r2SCAN meta-GGA predicts that Ag substituting for Ge at an undissociated screw dislocation in Ge in Fd-3m (Burgers vector 1/2⟨110⟩, line along ⟨110⟩, core structure: glide set, reconstructed with a double period, one defect per 16.1 Å of line) has a dNN(Ag), bulk, q = -1 of 2.46 Å and a Löwdin charge of Ag in the bulk, charge state -1 of 0.73 e. r2SCAN meta-GGA predicts that Ag_i in amorphous Al2O3 (for q = 0, averaged over cells with only the lowest-energy site of each counted) (remark: this method missed its lab check; a learned potential made the glass) has a nearest-neighbor distance of Ag of 2.37 Å. GGA-PBEsol gives Ag on Ta's site at the 1/2⟨111⟩ screw dislocation in Ta in Im-3m (Burgers vector 1/2⟨111⟩, line along ⟨111⟩, one defect per 8.5 Å of line) a dNN(Ag) at the dislocation core of 2.77 Å, a Loewdin partial charge of the silver atom at the dislocation core of 0.65 e, a separation between the most favourable binding site and the centre of the dislocation core of 3.0 Å and an excess Voronoi volume of the lowest-energy site, evaluated in the undecorated dislocation core of 0.6 %.